Compound; Space group; Case; Functional; Result
In2Cu2Sb; P-3m1; -; HSE; calculated energy gap 0.00 eV
8H-SiC; -; ε_[1-100] = +3%, uniaxial; GFN1-xTB (tight binding); "E_strained − E_unstrained 10.84 meV/atom; uniaxial stress σ (positive in tension) 10.23 GPa"